First-principles data

r²SCAN run on amorphous phase of InGaZnO4 (3 K/ps quench), Zn atom (neighbours O at 1.91, 2.00 and 2.03 Å; nearest metal Zn at 2.90 Å; 2.0 Å from the defect) at an O vacancy (charge +1; the missing O was bonded to 2 Ga and 2 Zn; nearest metals Ga at 1.8 Å, Zn at 2.0 Å, Zn at 2.3 Å, Ga at 2.4 Å and Ga at 3.6 Å) (remark: not checked against measurements; a learned potential made the glass; the isotropic part lacks core polarization; this form is never the stable one in HSE06) finished: isotropic HFCC of ⁶⁷Zn = 77.8 MHz, zinc-67 principal hyperfine parameter A of smallest magnitude = 68.7 MHz, zinc-67 principal hyperfine parameter A of intermediate magnitude = 73.6 MHz, largest-magnitude principal component of the zinc-67 hyperfine interaction = 91.1 MHz
r²SCAN run on Ga-Zn-O in the amorphous phase (Ga:Zn at. ratio 1:5), Zn atom (neighbours O at 1.99, 2.01, 2.02 and 2.02 Å; H at 1.83 Å; nearest metal Ga at 2.94 Å; 1.83 Å from the defect) at interstitial H (charge 0; as H on metal; nearest metals Zn at 1.7 Å, Zn at 1.8 Å, Zn at 3.0 Å, Zn at 3.1 Å and Zn at 3.3 Å) (remark: a learned potential made the glass; the isotropic part lacks core polarization; this form is never the stable one in HSE06) finished: isotropic HFCC of ⁶⁷Zn = -38.6 MHz, zinc-67 principal hyperfine parameter A of smallest magnitude = -27.2 MHz, zinc-67 principal hyperfine parameter A of intermediate magnitude = -37.2 MHz, largest-magnitude principal component of the zinc-67 hyperfine interaction = -51.3 MHz
r²SCAN run on Ga-Zn-O in the amorphous phase (Ga:Zn at. ratio 1:1), Zn atom (neighbours O at 1.94, 1.97, 2.01 and 2.07 Å; nearest metal Ga at 2.94 Å; 2.45 Å from the defect) at interstitial H (charge 0; as H on metal; nearest metals Zn at 1.7 Å, Zn at 2.4 Å, Ga at 2.6 Å, Zn at 2.9 Å and Ga at 3.0 Å) (remark: a learned potential made the glass; the isotropic part lacks core polarization; this form is never the stable one in HSE06) finished: isotropic HFCC of ⁶⁷Zn = -8.4 MHz, zinc-67 principal hyperfine parameter A of smallest magnitude = -6.4 MHz, zinc-67 principal hyperfine parameter A of intermediate magnitude = -8.3 MHz, largest-magnitude principal component of the zinc-67 hyperfine interaction = -10.4 MHz
r²SCAN run on amorphous In-Ga-Zn oxide (In:Ga:Zn = 1:3:6), metal with the most spin at interstitial H (charge 0; with a neutral H atom or a hole on O) (remark: a learned potential made the glass; the isotropic part lacks core polarization; such forms are almost never the stable ones; some sites aren't minima in HSE06; most sites ionize in HSE06) finished: isotropic ⁶⁷Zn hyperfine coupling (mean over 10 sites where that is Zn) = -44.0 MHz, isotropic ⁶⁷Zn hyperfine coupling (lowest of 10 sites where that is Zn) = -60.0 MHz, isotropic ⁶⁷Zn hyperfine coupling (highest of 10 sites where that is Zn) = -19.0 MHz, scatter (1σ) of the isotropic ⁶⁷Zn hyperfine coupling (over 10 sites where that is Zn) = 15 MHz, isotropic ⁶⁷Zn hyperfine coupling (mean over the 3 sites where it's bonded to 3 O and 1 H) = -48.0 MHz, isotropic ⁶⁷Zn hyperfine coupling (mean over the 5 sites where it's bonded to 4 O and 1 H) = -52.0 MHz